binary-encounter-Bethe (BEB) theory on G0W0 levels//ωB97X-D3(BJ) predicts that gaseous AlH(NMe3) (name: hydrido(trimethylamine)aluminium) (remark: not checked against measurements) has a kiz (Maxwellian, Te = 2 eV) of 2.2e-15 m³/s, a kiz (Maxwellian, Te = 3 eV) of 9.7e-15 m³/s, a kiz (Maxwellian, Te = 5 eV) of 3.9e-14 m³/s and a kiz (Maxwellian, Te = 10 eV) of 1.5e-13 m³/s.
r2SCAN gives CdTe [F4̄3m] (under uniaxial compression along [111], all other stress components relaxed) a [11̄0] lateral strain at a longitudinal compressive strain of 24% of 7.1 %.
r2SCAN predicts that an O vacancy with added NH near the interface of amorphous Al2O3 on amorphous SiO2 (0.6 Å into the amorphous Al2O3 from interface 1) (remark: one site in one model; a lower structure may be missing; not checked against measurements) has an E_bind (>0 = bound) relative to free NH•, charge +2 before and after of 2.16 eV and a binding energy of NH relative to the isolated radical (Fermi energy at the a-Al₂O₃ valence-band maximum, positive if favourable) of 3.02 eV.
B3LYP-D4/C-PCM predicts that the first intermediate in the aqueous oxidation of the Si-Ge bond of SiH(OH)2-GeH3 (a cluster model of SiGe) by H2O2 with HF (3 further explicit waters, etchant at 1 mol/L, its parts already together, multistep oxidation; at this point: adduct) has an internuclear distance of the scissile Si–Ge bond to the leaving group of 2.406 Å.